Simulation summary

Crystal & Symmetry & Theory & Result \\
\hline
Nb$_7$B$_4$C$_4$ & No. 71 & r2SCAN & mean phonon frequency (Nb) 218 cm-1; mean phonon frequency (B) 590 cm-1; mean phonon frequency (C) 591 cm-1 \\
C$_5$H$_9$N$_2$NaO$_6$ & No. 2 & r2SCAN+rVV10 & mean phonon frequency (Na) 186 cm-1; mean phonon frequency (C) 878 cm-1; mean phonon frequency (O) 412 cm-1; mean phonon frequency (N) 800 cm-1; mean phonon frequency (H) 1680 cm-1 \\
buckhornite (AuBiPb$_2$Te$_2$S$_3$) & - & r2SCAN+rVV10 & mean phonon frequency (Pb) 55 cm-1; mean phonon frequency (Bi) 70 cm-1; mean phonon frequency (Au) 95 cm-1; mean phonon frequency (Te) 98 cm-1; mean phonon frequency (S) 196 cm-1 \\
SrHfO3 & R-3 & r2SCAN & mean phonon frequency (Sr) 143 cm-1; mean phonon frequency (Hf) 164 cm-1; mean phonon frequency (O) 419 cm-1 \\
Ba2LuFeO6 & #225 & r2SCAN+U & mean phonon frequency (Ba) 114 cm-1; mean phonon frequency (Lu) 139 cm-1; mean phonon frequency (Fe) 328 cm-1; mean phonon frequency (O) 372 cm-1 \\
BaSb & P-62m & r2SCAN+rVV10 & mean phonon frequency (Ba) 82 cm-1; mean phonon frequency (Sb) 92 cm-1 \\
Sn$_3$Ca$_2$O$_8$ & No. 186 & r2SCAN & mean phonon frequency (Ca) 235 cm-1; mean phonon frequency (Sn) 203 cm-1; mean phonon frequency (O) 436 cm-1 \\
CrGeNbO$_6$ & No. 102 & r2SCAN+U & mean phonon frequency (Cr) 311 cm-1; mean phonon frequency (Ge) 267 cm-1; mean phonon frequency (Nb) 242 cm-1; mean phonon frequency (O) 482 cm-1 \\